| Formula | Case | Theory | Remark | Result |
|---|---|---|---|---|
| fluorinated m-ZrO2(-111) with 18.0 F/nm² | reaction ZrI2* + 2 F* → Zr vacancy + ZrF2I2(g) at a top Zr atom (originally bonded to 6 F; already out on the surface, 6.4 Å from its lattice site), restructured surface, 1.33 nm² supercell | r2SCAN+rVV10 | not checked against measurements; a state may be metastable; the surface has many rebuilt forms, and lower ones may exist; the surface is metastable, as it has a lower form | E_des(etch product) 2.44 eV |
| the first transition state in the aqueous cleavage of the B-O bond of B(OH)2-OSi(OH)3 (a cluster model of borosilicate glass) by water | 1 further explicit water, in pure water, associative path; at this point: B-O forms | B3LYP-D4/C-PCM | - | B–O distance to the leaving group 1.408 Å; magnitude of the imaginary wavenumber 202 cm^-1; B···O distance for the bond being formed 1.932 Å; bond angle between the attacking and departing groups 101 ° |